{"formula": "NaTi6O11", "sg": "C2/m", "xc": "DFT (r2SCAN)", "formation energy [eV/atom]": -3.12}
{"formula": "Bi2O3", "sg": "R-3", "xc": "DFT (r2SCAN)", "formation energy [eV/atom]": -1.24, "experiment": "Bi2O3 (P21/c): formation enthalpy = -1.196 eV/atom (298 K)"}
{"formula": "Cs2NaAl2AsSe3", "sg": "Pnma", "xc": "r2SCAN+rVV10", "formation energy [eV/atom]": -1.17}
{"formula": "YZr2VO8", "sg": "P2/c", "xc": "DFT (r2SCAN)", "formation energy [eV/atom]": -3.47}
{"formula": "Cd3MoN4", "sg": "I-42m", "xc": "DFT (r2SCAN)", "formation energy [eV/atom]": -0.04}
{"formula": "BaFe8Sc15S32", "sg": "R-3m", "xc": "DFT (r2SCAN)", "formation energy [eV/atom]": -1.66}
{"formula": "Y8Ir24B5", "sg": "Pm-3m", "xc": "DFT (r2SCAN)", "formation energy [eV/atom]": -0.70}
{"formula": "Ta7Si5As6Se", "sg": "P-4m2", "xc": "DFT (r2SCAN)", "formation energy [eV/atom]": -0.53}
{"formula": "CuBe2GaTe4", "sg": "I-4", "xc": "r2SCAN+rVV10", "formation energy [eV/atom]": -0.38}
{"formula": "W2Ru3Os3", "sg": "P-3m1", "xc": "DFT-PBEsol", "formation energy [eV/atom]": -0.06}
{"formula": "RbLa15Ge6Te12", "sg": "P-31m", "xc": "DFT (r2SCAN)", "formation energy [eV/atom]": -1.50}
{"formula": "CdGa7Al7PbAs16", "sg": "C2", "xc": "hybrid DFT (HSE06)", "formation energy [eV/atom]": -0.45}
{"formula": "Pt2Si3", "sg": "P-4m2", "xc": "DFT (r2SCAN)", "formation energy [eV/atom]": -0.26}
{"formula": "InAl3P4", "sg": "P63mc", "xc": "DFT (r2SCAN)", "formation energy [eV/atom]": -0.64}
{"formula": "MoGaAl", "sg": "Amm2", "xc": "DFT (r2SCAN)", "formation energy [eV/atom]": -0.27}
{"formula": "LiBiSeI2", "sg": "P3c1", "xc": "r2SCAN+D4", "formation energy [eV/atom]": -0.80}